DFT results

With DFT-r2SCAN, we obtain for a (10-10)-oriented surface of Ta₂GaC MAX phase (terminated by 2 C, with Ta₂Ga beneath) a work function of 5.05 eV.
Calculations on a (10-11)-oriented surface of CdIn₄Sb₄S in R3m (Sb-terminated, with In and Sb beneath) with r2SCAN+rVV10 yield a work function of 4.05 eV.
Calculations on a (001)-oriented surface of DyPd₂Ga in Pnma (terminated by 2 Pd, with DyGa beneath) with DFT-r2SCAN yield a work function of 3.62 eV.
Calculations on a (001)-oriented surface of La₈SnBi₅ in I-4 (terminated by half a plane of Sn, with 2 La beneath) with r2SCAN+rVV10 yield a work function of 3.10 eV.
Calculations on a (101)-oriented surface of Sc₄GeSe₃ in I4/mmm (terminated by half a plane of ScSe, with ScSe and ScGe beneath) with DFT-r2SCAN yield a work function of 3.01 eV.
Calculations on a (0001)-oriented surface of Ti₃MoC₄ in R-3m (terminated by half a plane of Mo, with C beneath) with DFT-r2SCAN yield a work function of 3.26 eV.
With DFT-r2SCAN, we obtain for a (100)-oriented surface of CsCl-type TiIr (terminated by half a plane of Ir, with Ti beneath) a work function of 4.52 eV.
Calculations on the (100) surface of CaIr2ZnSi in P4/nmm (ending in CaIr2ZnSi over CaIr2ZnSi) with DFT-r2SCAN yield a work function of 4.09 eV.
With DFT-r2SCAN, we obtain for a (010)-oriented surface of Ba₁₀Cu₅O₁₇ in P-1 (O-terminated, with Ba and Cu beneath) a work function of 2.64 eV.
With DFT-r2SCAN, we obtain for a (100)-oriented surface of ScRhZn₄ in F-43m (terminated by half a plane of Rh, with 2 Zn beneath) a work function of 4.60 eV.
Calculations on a (110)-oriented surface of AsTe in Fm-3m (terminated by half a plane of AsTe, with AsTe beneath) with r2SCAN+rVV10 yield a work function of 4.45 eV.
Calculations on the (0001) surface of NdAuSn in P63mc (ending in half a plane of Nd over Au) with DFT-r2SCAN yield a work function of 2.01 eV.
With r2SCAN+rVV10, we obtain for a (011)-oriented surface of Na₂YbCdSb₂ in Pmc2₁ (Na-terminated, with Na and Sb beneath) a work function of 2.36 eV.
With DFT-r2SCAN, we obtain for a (101)-oriented surface of CaAg₄ in I4/m (terminated by half a plane of Ag, with Ag and Ag beneath) a work function of 4.07 eV.
With DFT-r2SCAN, we obtain for the (210) surface of La5Ir4Sn10 in P4/mbm (ending in Sn (out of LaSn2) over IrSn (out of LaIr2Sn2), LaSn, LaSn (out of LaSn2) and Sn) a work function of 4.36 eV.
Calculations on a (211)-oriented surface of Cu₂ScO₄ in I4₁/a (O-terminated, with O and ScO beneath) with DFT-r2SCAN yield a work function of 5.46 eV.
With DFT-r2SCAN, we obtain for a (10-10)-oriented surface of CoNi₇ in P-6m2 (CoNi-terminated, with 2 Ni beneath) a work function of 4.80 eV.
Calculations on a (110)-oriented surface of Ag₂CuGeS₄ in I-4 (S-terminated, with AgCu beneath) with DFT-r2SCAN yield a work function of 5.91 eV.
Calculations on a (001)-oriented surface of BaMg₂InGa in I4mm (In-terminated, with 2 Mg beneath) with DFT-r2SCAN yield a work function of 4.18 eV.
Calculations on a (101)-oriented surface of tetragonal spinel copper chromite (terminated by half a plane of Cr, with Cu beneath) with DFT-r2SCAN yield a work function of 3.91 eV.
Calculations on a (101)-oriented surface of Y₄GeS₃ in I4/mmm (terminated by half a plane of YS, with YS and YGe beneath) with DFT-r2SCAN yield a work function of 2.35 eV.
With r2SCAN+rVV10, we obtain for a (101)-oriented surface of Ba₃SnO in Imma (terminated by half a plane of Ba, with Ba₂O₂ beneath) a work function of 2.32 eV.
With DFT-r2SCAN, we obtain for a (001)-oriented surface of SrCaGe₂ in Pmc2₁ (terminated by half a plane of Ca, with Sr beneath) a work function of 3.07 eV.
Calculations on a (010)-oriented surface of In₂SnBi₂ in C2/m (In₂SnBi₂-terminated, with In₂SnBi₂ beneath) with r2SCAN+rVV10 yield a work function of 4.00 eV.